Simulation summary

Formula	Space group	System	Theory	Atomic volume [Å³/atom]
ordered SrSe0.25S0.5Te0.25	Pmmm	-	HSE06	31.0
aluminum monophosphide (AlP)	P4_2/mnm	+3% [001] uniaxial strain	PET-OMAD-S (machine-learned potential)	21.6
AlHg2CuS4	I-42m	-	PET-OMAD-S (machine-learned potential)	21.4
ordered In0.5Ga0.5N	R3m	(0001) in-plane biaxial strain of +1%	GFN1-xTB (tight binding)	15.1
In3P2As	Imm2	-	r2SCAN	26.6
Co2ZrP2	P-3m1	under 4.5 GPa pressure	WC	13.5
Al2ZnHf3	P4/mmm	-	optPBE-vdW	18.7
Cu2TaScCa	I-4m2	-	r2SCAN	20.1
VSi3C4	Cm	-	r2SCAN+D3(BJ)-ATM	10.7
NaLaOTe	P4/nmm	-	r2SCAN	24.0
CdSnZn2Te4	C2/m	-	PET-OMat-S (machine-learned potential)	27.1
GaPt2Sc	P6_3/mmc	-	HSEsol	16.7